We ran r2SCAN ΔSCF on r2SCAN+rVV10 geometries on an F atom (bonded to Al and Ru of the surface; one of 3 alike) of reacted hexafluorobutadiene (split into 3 × F (on Al and Ru) and C4F3 (on Al and Ru)) on bare RuAl(110) surface (adsorption density 1.00 nm⁻²) (remark: not checked against measurements; other products may be lower) and found that its core-level F 1s binding-energy shift (relative to F bonded to C in gaseous C4F6, 1.35 Å from its heavy neighbour, after adding the adsorbate-free surface's work function) is -4.75 eV, its initial-state part of the F 1s shift (relative to F bonded to C in gaseous C4F6, 1.35 Å from its heavy neighbour, after adding the adsorbate-free surface's work function) is -1.28 eV and its final-state (screening) part of the F 1s shift (relative to F bonded to C in gaseous C4F6, 1.35 Å from its heavy neighbour, after adding the adsorbate-free surface's work function) is -3.47 eV.